First-principles data

orthorhombic TiSi<sub>2</sub> in Cmcm, No. 63, Re dissolved, rich limits from the elemental reference phases or the onset of spontaneous vacancy formation, neglecting secondary compound phases by PBEsol on r²SCAN geometries (remark: the same calculation in r2SCAN missed its lab check; this route is in doubt) → equilibrium activation energy of diffusion by Ti vacancies, from its most stable site (Ti-rich) 9.24 eV, equilibrium activation energy of diffusion by Ti vacancies, from its most stable site (Si-rich) 5.32 eV
cubic RuTi in Pm-3m, No. 221, K dissolved, rich limits from the elemental reference phases or the onset of spontaneous vacancy formation, neglecting secondary compound phases by DFT-r2SCAN (remark: this method missed its lab check; may not be converged with the cell's size; this route is in doubt) → equilibrium activation energy of diffusion by Ti vacancies, from its most stable site (Ru-rich) 4.64 eV, equilibrium activation energy of diffusion by Ti vacancies, from its most stable site (Ti-rich) 7.05 eV
TiB2 in P6/mmm, dissolved Cr, rich limits set by the pure elements or spontaneous vacancies, ignoring other compounds by DFT-r2SCAN (remark: this method missed its lab check; may not be converged with the cell's size; this route is in doubt) → equilibrium activation energy of diffusion by Ti vacancies, from its most stable site (Ti-rich) 10.62 eV, equilibrium activation energy of diffusion by Ti vacancies, from its most stable site (B-rich) 7.26 eV